DFT results

Calculations on a (001)-oriented surface of tetragonal WSi2 in I4/mmm, tetragonal (11.7 Å thick film) with DFT (PBEsol) yield a WF of 4.50 eV. Experiment gives WSi2 (I4/mmm) a work function of 4.7 eV (300 K).
Calculations on a (10-10)-oriented surface of SnGe in P-3m1, trigonal (film thickness: 7.4 Å, termination: H) with rev-vdW-DF2 yield a WF of 4.03 eV.
With PW91, we obtain for a (100)-oriented surface of Co3Ag in I4/mmm, tetragonal (5.5 Å thick film) a WF of 4.29 eV.
With DFT (r2SCAN), we obtain for a (11-20)-oriented surface of AgCoNiAl3 in P3m1, trigonal (6.3 Å thick film) a WF of 4.78 eV.
With DFT-LDA, we obtain for a (001) film of AgCu (about 9 Å thick, with Ir for the outermost Ag) a WF of 5.37 eV.
With DFT (PBEsol), we obtain for a (001) film of AuNiSn (about 12 Å thick, with Sb for the outermost Sn) a WF of 4.71 eV.
Calculations on a (001)-oriented surface of rocksalt ScN in Fm-3m, cubic (11.2 Å thick film) with DFT (PBEsol) yield a WF of 3.58 eV.
Calculations on an I-for-S substitution (IS) (6-fold site) in a sheet of Sb2S3 (with 16.7% iodine and -0.5% equibiaxial strain in the sheet plane) with HSEsol (remark: doubtful) yield a WF of 5.25 eV.
Calculations on a (100) thin film of TaW (≈8 Å thick, Ta → Nb substitution at the outermost Ta sites) with DFT-LDA yield a WF of 3.52 eV.
Calculations on a (11-20)-oriented surface of AuAg3 in R-3m, rhombohedral (4.4 Å thick film) with DFT (PBE) yield a WF of 4.52 eV.
With DFT-LDA, we obtain for a (110)-oriented surface of HfTiN2 in P4/mmm, tetragonal (8.7 Å thick film) a WF of 2.66 eV.
Calculations on a (100) thin film of K2Au3 (≈7 Å thick, Au → Ag substitution at the outermost Au sites) with DFT-LDA yield a WF of 3.19 eV.